AlBrCl(ads) → AlCl(ads) + Br(ads) on Al-terminated Al3Ta(110) by r2SCAN+rVV10//rev-vdW-DF2 (remark: the same calculation in rev-vdW-DF2 missed its lab check) → energy barrier for the surface reaction from the adsorbed initial state 0.68 eV
the reaction CH3C(CH)O* → CH3C(C)O* + H* on Cu(111) by rev-vdW-DF2 (remark: this method missed its lab check) → energy barrier for the surface reaction from the adsorbed initial state 1.45 eV
surface reaction SiH2(CH3)2_ads → SiH(CH3)2_ads + H_ads on single-crystal Mo(110) by optB88-vdW//rev-vdW-DF2 (remark: the same calculation in rev-vdW-DF2 missed its lab check; it probably has a faster way to split) → energy barrier for the surface reaction from the adsorbed initial state 0.02 eV, ETS − E(gas-phase reactant) -1.96 eV
IrAl(110), Al/Ir-terminated: CCHCHC* → 2 CHC* by r2SCAN+rVV10//rev-vdW-DF2 (remark: the same calculation in rev-vdW-DF2 missed its lab check) → energy barrier for the surface reaction from the adsorbed initial state 1.82 eV
surface reaction CH2CHCHCH2_ads → CH2CHCCH2_ads + H_ads on single-crystal Ru(10-15) by optB88-vdW//rev-vdW-DF2 (remark: the same calculation in rev-vdW-DF2 missed its lab check) → energy barrier for the surface reaction from the adsorbed initial state 1.09 eV, ETS − E(gas-phase reactant) -1.96 eV
the reaction CHCHCHCHC* → CHCHCH* + CHC* on Si-terminated PtSi(011) (axes b < a < c) by optB88-vdW//rev-vdW-DF2 (remark: the same calculation in rev-vdW-DF2 missed its lab check; the surface itself rearranges) → energy barrier for the surface reaction from the adsorbed initial state 1.64 eV
SiCl3F* decomposition to SiCl2F* + Cl* on the Si termination of C49-TiSi2(021) in the a < c < b cell setting by r2SCAN+rVV10//rev-vdW-DF2 (remark: the same calculation in rev-vdW-DF2 missed its lab check; the saddle is mainly another motion than the bond's breaking) → energy barrier for the surface reaction from the adsorbed initial state 0.58 eV, ETS − E(gas-phase reactant) 0.23 eV
reaction H2* → 2 H* on Ni-terminated δ-Ni2Si(100) (axes b < a < c) by rev-vdW-DF2 (remark: this method missed its lab check) → energy barrier for the surface reaction from the adsorbed initial state 0.44 eV, ETS − E(gas-phase reactant) -0.14 eV
I transfer from adsorbed SiHI to the Mo/Si-terminated tetragonal MoSi2(110) surface to give SiH* and I* by rev-vdW-DF2 (remark: this method missed its lab check; the saddle is mainly another motion than the bond's breaking) → energy barrier for the surface reaction from the adsorbed initial state 0.17 eV
the reaction Ti(NH)Cl3* → Ti(HCl)NCl2* on N/Ti-terminated TiN(100) by rev-vdW-DF2 (remark: this method missed its lab check) → energy barrier for the surface reaction from the adsorbed initial state 2.50 eV
the reaction BBB* → B2* + B* on Si-terminated MnP-type RhSi(011) (axes b < a < c) by rev-vdW-DF2 (remark: this method missed its lab check) → energy barrier for the surface reaction from the adsorbed initial state 0.92 eV
the reaction Sc(CH3C(CH2)CH3)Cp2* → ScCp2* + CH3C(CH2)CH3* on Al/Sc-terminated Al3Sc(111) by RPBE//rev-vdW-DF2 (remark: the path may rise further; only an estimate, as no saddle converged) → energy barrier for the surface reaction from the adsorbed initial state 0.07 eV